Simulation summary

| crystal | system | theory | separation of the boron and oxygen atoms between which the reaction forms a bond [Å] | MBO of the B–O bond that forms in the reaction |
|---|---|---|---|---|
| intermediate of the gas-phase ligand exchange Co(acac)2 + BCl3 → Co(acac)Cl + BCl2OC(CH3)(CHC(CH3)(O)) | quartet, with both the old and the new bonds; acac: acetylacetonate | ωB97X-D3(BJ) | 1.48 | 0.77 |